DFT results

[r2SCAN meta-GGA] V_O near the interfaces of SiO2 on the two polar faces of 4H-SiC, 5.2 Å into the amorphous SiO2 from interface 1, the Si face, (0001), of 4H-SiC against SiO2, total charge 0, reaction: Si-Si + NH3 → Si-NH2 + H-Si (remark: one path at one site in one model; an end point may not be fully relaxed; the path dips below its start; the reactants have a lower arrangement; not checked against measurements): initial-state energy relative to the isolated neutral site and gas-phase NH3 = 0.10 eV